## MnBrF (Pmmn)
r²SCAN+rVV10 results
largest local moment: 4.14 Bohr magnetons
net magnetization: 0.00 T
energy advantage of parallel spin alignment over the best alternative arrangement: -31 meV per magnetic atom

## AsClF4 (Imm2)
HSE06 results
theoretical VBM–CBM gap: 5.69 eV